LaRh2B2C (I4/mmm, tetragonal) by r²SCAN => D(E) averaged from about 0.2 eV below to about 0.2 eV above E_F 0.338 states/eV per atom
YGa2 (P6/mmm, hexagonal), biaxially strained by -0.75% in the (11-20) plane by PBEsol (remark: doubtful: the average over energy may be far from the value at the Fermi level itself, and can even change the other way) => D(E) averaged from about 0.2 eV below to about 0.2 eV above E_F 0.417 states/eV per atom